DFT results

r²SCAN gives Cu3Nb2O8(001) (space group P-1) (terminated by a half layer of Cu, with O beneath) an energy of occupied surface states above the valence band maximum of 0.18 eV and an azimuthally averaged tensile surface stress of 0.1 N/m. r²SCAN predicts that the (10-10) surface of Li8SiO6 (space group P63cm) (ending in Li over LiO) has an energy of occupied surface states above the valence band maximum of 0.17 eV, a bulk CBM minus lowest unoccupied surface-state energy of 1.26 eV and an azimuthally averaged tensile surface stress of 0.3 N/m. r²SCAN gives the (111) surface of Mg2(BO3)F (space group Pnma) (ending in half a plane of Mg2B2O6 over F) an energy of occupied surface states above the valence band maximum of 0.40 eV, a bulk CBM minus lowest unoccupied surface-state energy of 0.69 eV and an azimuthally averaged tensile surface stress of 0.2 N/m. r²SCAN predicts that CaB4O7(010) (space group Pmn2_1) (terminated by 2 O, with CaB2 beneath) has an energy of occupied surface states above the valence band maximum of 0.75 eV, a bulk CBM minus lowest unoccupied surface-state energy of 1.19 eV and an azimuthally averaged tensile surface stress of -0.4 N/m. r²SCAN gives CaIrO3-type MgGeO3(001) (terminated by a half layer of MgO, with O beneath) an energy of occupied surface states above the valence band maximum of 1.44 eV and an azimuthally averaged tensile surface stress of -6.1 N/m. r²SCAN+rVV10 predicts that C5H6O6U(011) (space group P2_1/c) (terminated by a half layer of O, with H beneath) has an energy of occupied surface states above the valence band maximum of 1.25 eV and an azimuthally averaged tensile surface stress of 0.0 N/m. r²SCAN gives the (001) face of YAM (Y4Al2O9) (terminated by a half layer of O, with O, Y, Y, O, O, Al, AlO3, Y, Y, O, O, O, O, Y, Y, AlO3, Al, O, O, Y, Y, O and 2 O beneath) an energy of occupied surface states above the valence band maximum of 0.37 eV, a bulk CBM minus lowest unoccupied surface-state energy of 1.05 eV and an azimuthally averaged tensile surface stress of 1.3 N/m. r²SCAN predicts that the (100) surface of CaLa2O4 (space group Pnma) (ending in half a plane of Ca over O) has an energy of occupied surface states above the valence band maximum of 0.12 eV, a bulk CBM minus lowest unoccupied surface-state energy of 0.40 eV and an azimuthally averaged tensile surface stress of 0.4 N/m. r²SCAN gives Lu2Si2O7(001) (space group P4_32_12) (terminated by a half layer of Lu2Si2O2, with O, O, O, O, O, Lu2Si2O2, O, O, O, O, O, Lu2Si2O2, O, O, O, O, O and Lu2Si2O2 beneath) an energy of occupied surface states above the valence band maximum of 0.47 eV, a bulk CBM minus lowest unoccupied surface-state energy of 0.67 eV and an azimuthally averaged tensile surface stress of -1.8 N/m. r²SCAN predicts that LaSb5O12(10-14) (space group R-3m) (terminated by a half layer of Sb, with SbO beneath) has an energy of occupied surface states above the valence band maximum of 0.42 eV, a bulk CBM minus lowest unoccupied surface-state energy of 1.06 eV and an azimuthally averaged tensile surface stress of 0.7 N/m. r²SCAN gives SrCuTeF(100) (space group P4/nmm) (SrCuTeF-terminated, with SrCuTeF beneath) an energy of occupied surface states above the valence band maximum of 0.19 eV, a bulk CBM minus lowest unoccupied surface-state energy of 0.20 eV and an azimuthally averaged tensile surface stress of 0.1 N/m. r²SCAN predicts that the (001) surface of LiBa2ReN4 (space group P21/m) (ending in Ba over LiN) has an energy of occupied surface states above the valence band maximum of 0.14 eV and an azimuthally averaged tensile surface stress of -0.4 N/m. r²SCAN+U predicts that the (110) surface of Cr(BF4)2 (space group C2/c) (ending in F over 3 F) has an energy of occupied surface states above the valence band maximum of 0.54 eV and an azimuthally averaged tensile surface stress of -0.1 N/m. r²SCAN predicts that pyrite-type RuS2(110) (space group Pa-3) (S-terminated, with Ru2S2 beneath) has an energy of occupied surface states above the valence band maximum of 0.42 eV, a bulk CBM minus lowest unoccupied surface-state energy of 0.28 eV and an azimuthally averaged tensile surface stress of 0.1 N/m. r²SCAN+rVV10 predicts that Cs2Ge2Se5(110) (space group C2/c) (Se-terminated, with Cs beneath) has an energy of occupied surface states above the valence band maximum of 0.14 eV and an azimuthally averaged tensile surface stress of 0.1 N/m. r²SCAN+U gives Bi2NiMnO6(010) (space group P2_1/c) (O-terminated, with O and Bi beneath) an energy of occupied surface states above the valence band maximum of 0.12 eV, a bulk CBM minus lowest unoccupied surface-state energy of 0.69 eV and an azimuthally averaged tensile surface stress of 1.6 N/m. r²SCAN gives CuScOSe(102) (space group P4/nmm) (CuO-terminated, with Se beneath) an energy of occupied surface states above the valence band maximum of 0.67 eV and an azimuthally averaged tensile surface stress of 1.5 N/m. r²SCAN+rVV10 gives C6H8ClCuN2(20-1) (space group C2/c) (terminated by a half layer of H, with NH, C, C, C, H, CuC, 2 H, HCl, CH, C, N, N, C, CH, HCl, 2 H, CuC, H, C, C, C, NH, 4 H and NH beneath) an energy of occupied surface states above the valence band maximum of 0.37 eV and an azimuthally averaged tensile surface stress of 0.0 N/m. r²SCAN predicts that calcium titanate-type MgAl2O4(100) (MgAl2O4-terminated, with MgAl2O4 beneath) has an energy of occupied surface states above the valence band maximum of 0.14 eV, a bulk CBM minus lowest unoccupied surface-state energy of 2.47 eV and an azimuthally averaged tensile surface stress of 0.3 N/m. r²SCAN+U predicts that Ni2Ge3O8(110) (space group C2/m) (O-terminated, with O and Ni beneath) has an energy of occupied surface states above the valence band maximum of 0.38 eV and an azimuthally averaged tensile surface stress of 0.9 N/m. r²SCAN gives Mg4(CN2)N2(001) (space group Pnma) (Mg-terminated, with N beneath) an energy of occupied surface states above the valence band maximum of 0.12 eV, a bulk CBM minus lowest unoccupied surface-state energy of 1.46 eV and an azimuthally averaged tensile surface stress of -0.3 N/m. r²SCAN predicts that the (102) surface of Hf3ZrO8 (space group P-1) (ending in 4 O over 2 O) has an energy of occupied surface states above the valence band maximum of 0.23 eV and an azimuthally averaged tensile surface stress of 0.2 N/m. r²SCAN+rVV10 gives the (010) surface of Ba2InAlSe5 (space group Cmc21) (ending in Se over Se and Al) an energy of occupied surface states above the valence band maximum of 0.76 eV and an azimuthally averaged tensile surface stress of 0.0 N/m. r²SCAN gives SrCaSn2O6(010) (space group Pmn2_1) (terminated by 2 O, with Ca beneath) an energy of occupied surface states above the valence band maximum of 0.61 eV, a bulk CBM minus lowest unoccupied surface-state energy of 0.15 eV and an azimuthally averaged tensile surface stress of 0.3 N/m.